DFT results

At the r²SCAN level, LaSnO (No. 129) shows a DOS within ~0.4 eV of EF of 0.229 states/eV per atom. According to HSE, a (110) slab of TiV₂Mo (about 9 Å thick, with Ta for the outermost Ti) has a DOS within ~0.2 eV of EF of 0.911 states/eV per atom. According to r²SCAN, Y₄Au₆SiGe (No. 42) has a DOS within ~0.4 eV of EF of 0.431 states/eV per atom. At the r²SCAN level, a lead-for-aluminum substitution in Rh₅Al (No. 65) (1 in 6) shows a DOS within ~0.4 eV of EF of 1.089 states/eV per atom.